Computed values

formula  case  method  remark  result
freestanding (100)-oriented antipolar Pbca ZrO2 thin film with a thickness of 6 cation layers  indexed on a 10.1 × 5.3 × 5.1 Å cell, with 1 × (O added as a peroxide) on each face per 27 Å² cell  r²SCAN on r²SCAN+rVV10 geometries  not checked against measurements; the bare film is only metastable  ΔE_rxn for bare film + O2 → surface peroxide, per O added (negative if exothermic) 0.105 eV
unsupported (101) nanosheet comprising 8 cationic layers of orthorhombic Pca21-Hf0.5Zr0.5O2  polar axis c, Hf and Zr in alternate planes, 1×2 cell, with 1 × (O²⁻ added on the positive face and O²⁻ taken off on the negative face) per 74 Å² cell  LDA on r²SCAN+rVV10 geometries  not checked against measurements; the bare film is only metastable  surface charge-pair formation energy E_f with respect to the clean film (per pair, negative when favoured) -1.011 eV
a free-standing (011) film of 8 cation layers cut from polar orthorhombic (Pca21) HfO2  polar axis c, with 1 × (O²⁻ added on the positive face and O²⁻ taken off on the negative face) per 37 Å² cell  HSE06 on r²SCAN+rVV10 geometries  not checked against measurements; includes the effect of the field from its faces' net charge; the bare film is only metastable; it may have no barrier to the lower form; only metastable  surface charge-pair formation energy E_f with respect to the clean film (per pair, negative when favoured) 0.182 eV
a free-standing (001) film of 6 cation layers cut from θ (C2/m) Al2O3  indexed on a 11.8 × 2.9 × 5.6 Å cell, 2×1 cell, with 1 × (O added as a peroxide) on each face per 34 Å² cell  LDA on r²SCAN+rVV10 geometries  not checked against measurements  ΔE_rxn for bare film + O2 → surface peroxide, per O added (negative if exothermic) -1.054 eV